V_O–H complex near the SiO2/polar GaN interface, 2.5 Å from the Ga-face GaN (0001) interface (interface 1) into the amorphous SiO2; TASK (remark: one site in one model; shallow levels aren't counted; the passivant doesn't stay bonded at the defect; the defect moves or rebonds away from this site); energetically favoured charge state with E_F at the top of the GaN valence band 3 e; most stable defect charge when the Fermi energy is at the bottom of the GaN conduction band -1 e
interstitial H near the HfO2/GaN(0001) interface, 5.1 Å from interface 2 toward the GaN bulk, N-polar GaN(000-1) in contact with HfO2, +1 charge state bonded to 1 N, -1 charge state bonded to 3 Ga; TASK (remark: one site in one model; shallow levels aren't counted); energetically favoured charge state with E_F at the top of the GaN valence band 1 e; most stable defect charge when the Fermi energy is at the bottom of the GaN conduction band -1 e
V_N–F complex near the Si3N4/polar GaN interface, 3.4 Å from the Ga-face GaN (0001) interface (interface 1) into the amorphous Si3N4; HSE06 hybrid DFT (remark: one site in one model; shallow levels aren't counted); energetically favoured charge state with E_F at the top of the GaN valence band 2 e; most stable defect charge when the Fermi energy is at the bottom of the GaN conduction band 0.00 e
interstitial O near the Al2O3/GaN(0001) interface, 3.2 Å into the GaN from interface 1, the Ga face, (0001), of GaN against Al2O3, bonded to 4 Ga at charge +2, bonded to 2 Ga + 1 N at charge 0; TASK (remark: one site in one model; shallow levels aren't counted; includes a wider rearrangement of the stack; the defect moves or rebonds away from this site); energetically favoured charge state with E_F at the top of the GaN valence band 2 e; most stable defect charge when the Fermi energy is at the bottom of the GaN conduction band 0.00 e